Simulation summary

RuTiYO6 (space group P312) was studied in r2SCAN, with HSE06's ε∞, where its ε_s equals 32.7.
Within r2SCAN+U, V2W2O11 (space group P-1) is found to have an ε_s of 74.9.
Within r2SCANh, cadmium titanate (space group R3c) is found to have an ε_s of 35.6. As measured, CdTiO3 (orthorhombic distorted perovskite, Pnma) has a static permittivity of 250 (298 K).
Within r²SCAN, lithium peroxide (space group P-62m) is found to have an ε_s of 8.4.
Sm8Si4O14Te5Se (space group I41/amd) was studied in r2SCANh, where its ε_s equals 17.1.
gallium oxyhydroxide (space group R3m) was studied in r²SCAN, where its ε_s equals 8.6.
Ti3Cu3Li5GeO12 (space group P-1) was studied in r2SCANh, where its ε_s equals 20.3.
Within r2SCANh, AuAgK2S2 (space group C2/m) is found to have an ε_s of 5.7.
Zn3Te2S (space group P21) was studied in r2SCANh, where its ε_s equals 9.6.
Cu2CaO3 (space group Pmmn) was studied in r2SCAN+U+rVV10, with HSE06's ε∞, where its ε_s equals 10.5.
Within r2SCANh, rhombohedral lanthanum aluminate is found to have an ε_s of 25.9. Experiment gives LaAlO3 (R-3c) a static permittivity of 23 (perovskite).
Rb7BaHfNb7O24 (space group R3m) was studied in r²SCAN, where its ε_s equals 31.4.
Within r²SCAN, sodium hexafluoroaluminate (space group R3) is found to have an ε_s of 5.7. In the lab, Na3AlF6 (cryolite, P21/c) shows a static permittivity of 8.1.
Within r2SCANh, Zn10Si9P16Te4 (space group I-4) is found to have an ε_s of 11.1.
gallium vanadate (space group P-1) was studied in r²SCAN, where its ε_s equals 26.0.
Within r2SCAN0, K2Hf3O8 (space group P21/m) is found to have an ε_s of 10.6.
NbZrAcO6 (space group Pna21) was studied in PBE0, where its ε_s equals 39.2.
CaMgMn2O4 (space group Cmmm) was studied in r2SCAN, with HSE06's ε∞, where its ε_s equals 20.0.
Li2SiC3N6 (space group R-3c) was studied in r2SCANh, where its ε_s equals 9.9.
InBiS3 (space group Pnma) was studied in r²SCAN, where its ε_s equals 28.7.
Fe2TiO5 (space group Cmcm) was studied in r2SCAN+U, with HSE06's ε∞, where its ε_s equals 22.4.
ZnGa2SnN4 (space group Pc) was studied in r2SCANh, where its ε_s equals 10.4.
Within r2SCAN+rVV10, Pb4PoTe3 (space group Pm-3m) is found to have an ε_s of 418.4.
Within HSE06, RbLi3Lu2O5 (space group Cmcm) is found to have an ε_s of 13.8.